1. Cd$_{4}$CaSe$_{4}$Te (Cm, #8): SevenNet-l3i5 (machine-learned potential) (remark: doubtful: the cell and its end members may not have kept one structure) mixing enthalpy with respect to I4/m Ca$_{5}$Se$_{4}$Te and I4/m Cd$_{5}$Se$_{4}$Te 2.891 meV per atom
2. Cd$_{3}$Ca$_{2}$Se$_{4}$Te (Cm, #8): r²SCAN+D3(BJ) (remark: doubtful: it includes the strain energy of another functional's geometry) mixing enthalpy with respect to I4/m Ca$_{5}$Se$_{4}$Te and I4/m Cd$_{5}$Se$_{4}$Te 12.26 meV per atom